First-principles data

orthorhombic Ra2PdO3(001) in Immm, 20.2 Å slab by rMS-RPBEl (remark: doubtful: it includes the strain energy of another functional's geometry) → surface energy 0.2 J/m^2